DFT results

Y2LuGaN [P4/mmm, #123], in the unit cell of Y2ScGaN | optB88-vdW | density of states N(E) averaged over approximately EF ± 0.2 eV 0.381 states/eV per atom
Hf3Se2 [I4/mmm], +1.5% uniaxial strain along [110] | r²SCAN+D3(BJ) | density of states N(E) averaged over approximately EF ± 0.2 eV 0.299 states/eV per atom | elastic strain energy 3.938 meV per atom | axial stress under uniaxial loading (tensile positive) 3.817 GPa
LiPtIn2 [Fm-3m, #225] | r²SCAN+rVV10 | density of states N(E) averaged over approximately EF ± 0.2 eV 0.225 states/eV per atom | mean Fermi speed 12.07 10⁵ m/s
Cr3N [P-6m2, #187] | PBEsol+SOC | density of states N(E) averaged over approximately EF ± 0.2 eV 1.370 states/eV per atom | largest local spin magnetic moment μ_spin 0.234 Bohr magnetons | maximum absolute local orbital moment 0.005 Bohr magnetons
BaCdIn3 [I-4m2, #119], -2% uniaxial deformation along [100] | HISS | density of states N(E) averaged over approximately EF ± 0.2 eV 0.232 states/eV per atom | elastic strain energy 2.642 meV per atom | axial stress under uniaxial loading (tensile positive) -1.429 GPa
PdSnS2 [R-3m, #166] | DFT-PBEsol | density of states N(E) averaged over approximately EF ± 0.2 eV 0.567 states/eV per atom | mean Fermi speed 6.362 10⁵ m/s | arithmetic mean of the Voigt and Reuss shear moduli 31.39 GPa | VRH-averaged elastic modulus E 84.84 GPa | elastic modulus C11 135.5 GPa | elastic modulus C12 76.25 GPa
ordered Sn0.5Ge0.5P [I-42d, #122] | DFT-r2SCAN | density of states N(E) averaged over approximately EF ± 0.2 eV 0.217 states/eV per atom
vanadium disilicide [Fddd, #70], (100) biaxial strain, ε = -0.5% | DFT-r2SCAN | density of states N(E) averaged over approximately EF ± 0.2 eV 0.428 states/eV per atom | elastic strain energy 0.887 meV per atom | avg. in-plane stress (+ = tension) -2.302 GPa
In2Al2PSb3 [R3m], -1% biaxial strain in the (0001) plane | DFT-PBEsol | density of states N(E) averaged over approximately EF ± 0.2 eV 0.056 states/eV per atom | elastic strain energy 1.926 meV per atom | avg. in-plane stress (+ = tension) -1.064 GPa
chromium(II) sulfide [P63/mmc, #194] | DFT-PBEsol (remark: not the ground state) | density of states N(E) averaged over approximately EF ± 0.2 eV 0.751 states/eV per atom | spin polarisation near the Fermi level 1.37 % | largest local spin magnetic moment μ_spin 2.187 Bohr magnetons [measured: CrS (C2/c): ordered moment 3.4 μB (for Cr, 77 K)]
A15 Cr3Ge | MS2 | density of states N(E) averaged over approximately EF ± 0.2 eV 0.735 states/eV per atom
Fe6ZnGe [P4/mmm], +1.6% biaxial strain in the (001) plane, other dimensions held | PBEsol+SOC | density of states N(E) averaged over approximately EF ± 0.2 eV 0.506 states/eV per atom | largest local spin magnetic moment μ_spin 2.475 Bohr magnetons | maximum absolute local orbital moment 0.065 Bohr magnetons
TiAuIn2 [P4/mmm], -1.2% uniaxial strain along [001] | DFT-HSE06 | density of states N(E) averaged over approximately EF ± 0.2 eV 0.446 states/eV per atom | mean Fermi speed 5.248 10⁵ m/s | elastic strain energy 0.763 meV per atom | axial stress under uniaxial loading (tensile positive) -1.351 GPa
TaZrCrMo3 [R3m, #160] | HISS (remark: doubtful: the average over energy may be far from the value at the Fermi level itself, and can even change the other way) | density of states N(E) averaged over approximately EF ± 0.2 eV 0.378 states/eV per atom
Pd7Te [Fm-3m, #225] | DFT-r2SCAN | density of states N(E) averaged over approximately EF ± 0.2 eV 1.334 states/eV per atom
WSe4 [P4/mcc, #124] | DFT-PBEsol (remark: doubtful) | density of states N(E) averaged over approximately EF ± 0.2 eV 0.492 states/eV per atom
ZnAu2Al [Cm, #8] | DFT (LDA) | density of states N(E) averaged over approximately EF ± 0.2 eV 0.230 states/eV per atom | mean Fermi speed 10.61 10⁵ m/s
Pt3CuAl2 [P3m1] | DFT-PBEsol | density of states N(E) averaged over approximately EF ± 0.2 eV 0.482 states/eV per atom | arithmetic mean of the Voigt and Reuss shear moduli 52.40 GPa | VRH-averaged elastic modulus E 143.4 GPa | elastic modulus C11 254.8 GPa | elastic modulus C12 140.6 GPa | elastic modulus C13 129.6 GPa
Sc3CoPd2 [P4/mmm] | DFT-r2SCAN | density of states N(E) averaged over approximately EF ± 0.2 eV 0.507 states/eV per atom | spin polarisation near the Fermi level 12.31 % | largest local spin magnetic moment μ_spin 1.457 Bohr magnetons
LaPdGe2Si [I4mm], -2% biaxial strain in the (100) plane | DFT-HSE06 | density of states N(E) averaged over approximately EF ± 0.2 eV 0.216 states/eV per atom | avg. in-plane stress (+ = tension) -4.194 GPa
CsKO2Cl [Cm, #8], in the unit cell of CsRbO2Cl | LAK | density of states N(E) averaged over approximately EF ± 0.2 eV 1.842 states/eV per atom
ordered In0.25Ga0.75P0.5Sb0.5 [P3m1, #156], (0001) biaxial strain, ε = +3% | rMS-RPBEl | density of states N(E) averaged over approximately EF ± 0.2 eV 0.043 states/eV per atom
TaVWRu [P4mm], -4.5% uniaxial strain along [110], other dimensions held | rVV10 | density of states N(E) averaged over approximately EF ± 0.2 eV 0.518 states/eV per atom | mean Fermi speed 3.422 10⁵ m/s | elastic strain energy 40.93 meV per atom | axial stress under uniaxial loading (tensile positive) -19.11 GPa
ZrVNb2N4 [Pmm2], on the lattice of ZrTaNb2N4 | HSEsol+SOC | density of states N(E) averaged over approximately EF ± 0.2 eV 0.354 states/eV per atom